Computed values

Q: What does HSE06 give for cubic perovskite BaNbO<sub>3</sub> (pressurized to 3 GPa)?
A: The computed bandgap energy is 0.00 eV.

Q: What does PBEsol give for HfPo (P6<sub>3</sub>/mmc) (remark: doubtful: the average over energy may be far from the value at the Fermi level itself, and can even change the other way)?
A: The N(E) within ~0.2 eV of E<sub>F</sub> is 0.478 states/eV per atom.